Within PBEsol, niobium replacing rhenium in WReO6 in P4/mmm, #123 (1 out of 4) is found to have a cell parameter a of 3.803 Å, a lattice parameter c of 7.610 Å, an average of the 6 shortest interatomic distances from the doping site of 1.951 Å and a change in cell volume per atom of 1.274 %.
Within PBEsol, palladium replacing nickel in Heusler MnNi2Sb in Fm-3m, #225 (1 out of 16) is found to have a cell parameter a of 5.996 Å, an average of the 8 shortest interatomic distances from the doping site of 2.662 Å and a change in cell volume per atom of 1.381 %.
Vanadium replacing aluminum in sapphire (alumina) (1 out of 16) was studied in r2SCAN, where its cell parameter a equals 4.779 Å, its lattice parameter c equals 13.04 Å, its average of the 6 shortest interatomic distances from the doping site equals 1.995 Å and its change in cell volume per atom equals 1.352 %.
Within PBEsol, tantalum replacing titanium in TiAu2 in I4/mmm, #139 (11.1% Ta substitution) is found to have a cell parameter a of 3.417 Å, a lattice parameter c of 8.474 Å, an average of the 10 shortest interatomic distances from the doping site of 2.813 Å and a change in cell volume per atom of 0.431 %.
Ba2CuHgS4 in P4/mmm, #123 was studied in PBEsol, where its cell parameter a equals 4.528 Å and its lattice parameter c equals 10.90 Å.
Within PBEsol, Ga3AlGeO8 in Cm is found to have a cell parameter a of 12.15 Å, a b-axis length of 2.998 Å and a lattice parameter c of 9.353 Å.
SnGe2O6 in C2/c, #15 was studied in PBEsol, where its cell parameter a equals 10.10 Å, its b-axis length equals 9.012 Å, its lattice parameter c equals 5.646 Å, its mass density equals 4.935 g/cm³, its ⟨d_NN⟩ equals 1.793 Å and its conventional-cell β equals 109.5 deg.
HfTi3Si4 in Pmmm, #47 was studied in PBEsol, where its cell parameter a equals 3.650 Å, its b-axis length equals 4.263 Å, its lattice parameter c equals 7.638 Å, its mass density equals 6.070 g/cm³, its ⟨d_NN⟩ equals 2.623 Å and its Hf–neighbour distance averaged over the 12 closest atoms equals 2.794 Å.